Computed values

crystal, symmetry, case, method, remark, surface energy per unit area [J m⁻²]
V₂Se₃ (010), "P2₁/m, no. 11", 11.4 Å film, DFT-PBEsol, -, 0.9
Nb₂NiAs (010), "P2₁/m, no. 11", 5.4 Å film, DFT-r2SCAN, -, 2.3
TiNi₂Cu (100), "Pmmn, no. 59", 8.3 Å film, DFT-HSE06, doubtful: it includes the strain energy of another functional's geometry, 2.0
Ti₄AuZnC₂ (112̄0), "P6̄m2, no. 187", 4.5 Å film, DFT-PBEsol, -, 2.3
TaCo2Al5, I4/mmm, "(100) surface, 9.7 Å film", EAM (force field), -, 1.2
CdHg₂Se₃ (010), "Cc, no. 9", 19.5 Å film, DFT-HSE06, doubtful: it includes the strain energy of another functional's geometry, 0.2
K₂PbSnAs₂ (112̄0), "P3m1, no. 156", 4.2 Å film, rev-vdW-DF2, doubtful: it includes the strain energy of another functional's geometry, 0.4
BaIr₂Sn₂ (100), "I4/mmm, no. 139", 8.9 Å film, PET-OMAD-S (machine-learned potential), -, 0.9
YAuAgIn (110), "F4̄3m, no. 216", 4.9 Å film, PET-OMAD-S (machine-learned potential), -, 1.0
Ta2RuAl3, P63/mmc, "(10-10) surface, 8.8 Å film", HSEsol+SOC, doubtful: it includes the strain energy of another functional's geometry, 2.1
Ir₃Pt (110), "P4/mmm, no. 123", 7.7 Å film, SG4, doubtful: it includes the strain energy of another functional's geometry, 3.1
Zr₂Te (100), "C2/m, no. 12", 22.8 Å film, DFT-r2SCAN, -, 0.9
NaO (010), "Immm, no. 71", 9.7 Å film, DFT (LDA), doubtful: it includes the strain energy of another functional's geometry, 0.6
MgCdZn2Te4, R3m, "(11-20) surface, 6.6 Å film", PET-OMat-S (machine-learned potential), -, 0.2
Cd3S2Te, Imm2, "(010) surface, 6.4 Å film", SevenNet-l3i5 (machine-learned potential), -, 0.3
SrCuInSe₃ (010), "P2₁/m, no. 11", 10.1 Å film, r2SCAN+D3(BJ)-ATM, -, 0.6
La6RhCo2, P-31m, "(11-20) surface, 10.4 Å film", r2SCAN+rVV10, -, 1.0
WCr₅ (110), "C2/m, no. 12", 11.0 Å film, vdW-DF-cx, doubtful: it includes the strain energy of another functional's geometry, 3.9
NiTaO₄ (110), "I4₁md, no. 109", 9.3 Å film, N12-SX, doubtful: it includes the strain energy of another functional's geometry, 1.0
CdZnSSe, Pm, "(010) surface, 10.1 Å film", Stillinger-Weber (force field), -, 0.9
K₂LaReN₄ (100), "I4̄, no. 82", 15.2 Å film, r2SCAN+SOC, doubtful: it includes the strain energy of another functional's geometry, 0.3
Pd₅Zn₂Al (100), "I4/mmm, no. 139", 6.0 Å film, DFT-r2SCAN, -, 1.5
HfZr₃Pd₂ (110), "P4mm, no. 99", 9.3 Å film, MS-PBEl, doubtful: it includes the strain energy of another functional's geometry, 1.8
Ca₃N₂ (101̄0), "R3̄c, no. 167", 5.3 Å film, DFT-HSE06, -, 1.3